When Cu₂AlGaO₄ [#164] is calculated with BLYP, the volume is 11.2 Å³/atom.
When Nb₃MoSe₈ [#25] (+3% biaxial strain in the (010) plane, other dimensions held) is calculated with r²SCAN (remark: doubtful: the k-mesh, or the interpolation on it, may be too coarse), the density of states within about 0.4 eV of the Fermi level is 0.603 states/eV per atom.